HSE12 predicts that Sc<sub>3</sub>BiSbTe (P2/c) (m/n superlattice, m = 2, n = 2) has a density of states N(E) averaged over approximately E<sub>F</sub> ± 0.4 eV of 0.299 states/eV per atom. HSE predicts that cubic NbC has a density of states N(E) averaged over approximately E<sub>F</sub> ± 0.4 eV of 0.295 states/eV per atom. When SnO2 (P42/mnm) is measured, the static permittivity is 12.5. GGA-PBEsol predicts that anatase-type SnO<sub>2</sub> has an ε(0) of 9.6. PET-OMat-S (machine-learned potential) gives VMoNi<sub>4</sub> (Pmmn) (m/n superlattice, m = 2, n = 2) an atomic volume of 11.8 Å³ per atom.